Computed values

At the r2SCAN+SOC level, orthorhombic Rb2PdF3Cl (Amm2, no. 38) (remark: doubtful: it includes the strain energy of another functional's geometry) shows an E_form of -2.19 eV atom⁻¹.
At the rMS-RPBEl level, RbFeO6I (P312) (remark: doubtful) shows a hole effective mass (harmonic mean over directions) of 3.438 m0.
At the HSE06 level, Co substituting for Ni in tetragonal Ti2Ni2Al (P4/mbm, no. 127) (1/12 substitution) (remark: doubtful: it includes the strain energy of another functional's geometry) shows a substitutional energy of 0.66 eV.
At the HSE06+D3 level, a sheet of Te2As2S (R-3m) (2 layers) shows a cleaving energy of 0.27 J/m2.
According to vdW-DF2, Cl substituting for Se (site 2 of 2) in orthorhombic selenium monosulfide (P212121, no. 19) (1/16 substitution) (remark: doubtful: it includes the strain energy of another functional's geometry) has a substitutional energy of -0.01 eV.
According to HSE06, a neutral vacancy on the Ti sublattice (site 2 of 4) in triclinic Ti8Ta2C5 (P-1, no. 2) (30-atom supercell, referenced to the pure elements) (remark: doubtful: it includes the strain energy of another functional's geometry) has a defect formation enthalpy ΔHf of 4.69 eV.
At the r2SCAN+SOC level, the (110) surface of RhPd8 (I4/mmm) (11.6 Å film) shows a vacuum work function of 5.05 eV.
According to PET-OMat-S (machine-learned potential), monoclinic Li2PbGeS2Se2 (P2, no. 3) has an ω_max(Γ) of the simulation cell of 374.6 1/cm.